| Formula | Space group | Functional | Result |
|---|---|---|---|
| Na4FeO3 | Cc | r²SCAN+U | bulk modulus K 51 GPa |
| Pd6Si | Cmcm | r2SCAN | average interband ε2 from 800 to 2500 nm 49.3; average C_abs/V of a small sphere in water (λ = 700–1350 nm) 4.2 μm² per μm³; average C_abs/V of a small sphere in water (λ = 400–700 nm) 16.2 μm² per μm³ |